Calculated properties

[RPBE] Ni on the Si site at the (111) twin boundary in MnP-type NiSi, solute coverage 0.88 atoms/nm² (remark: not checked against measurements): ΔE_seg, most stable site, referenced to the like site in bulk NiSi (negative for binding) = -0.89 eV